{"formula": "Al", "sg": "Fm-3m", "case": "cleavage through a sheet of S on Al sites in the (111) plane, 3.63 S per nm² or 1 per 4 primitive cells of the plane, neutral cell, cut between atomic planes 2.30 Å apart", "xc": "DFT-r2SCAN", "remark": "this method missed its lab check", "relaxed ΔW_sep per S atom (bulk-to-surface E_seg, negative if embrittling) [eV]": -1.72, "relative shift of the relaxed separation work from the pure-crystal value [%]": -53.0}
{"formula": "Si", "sg": "Fd-3m", "case": "cleavage through a sheet of S on Si sites in the (111) plane, 1.95 S per nm² or 1 per 4 primitive cells of the plane, neutral cell, cut between atomic planes 2.36 Å apart", "xc": "r2SCAN+rVV10 on r2SCAN geometries", "remark": "not checked against measurements; may depend on the slab's thickness; less certain, as the guest may lift the face's reconstruction", "relaxed ΔW_sep per S atom (bulk-to-surface E_seg, negative if embrittling) [eV]": -2.03, "relative shift of the relaxed separation work from the pure-crystal value [%]": -19.2, "ideal work of separation to form two relaxed surfaces [J/m^2]": 2.67}